First-principles data

Compound	Symmetry	Functional	Remark	Result
amorphous SiLaO$_{x}$N$_{y}$ (Si:La = 67:33, O:N = 45:55)	-	r²SCAN+U with HSE06's shift	a learned potential made the glass	calculated Tauc optical gap 3.934 eV; n at 633 nm 2.016
Fe₆RhV	P4/mmm	r²SCAN + SOC	-	orbital moment μL of Rh for spins parallel to the c axis 0.060 μB; local orbital moment on Rh for spin quantisation along the a axis 0.060 μB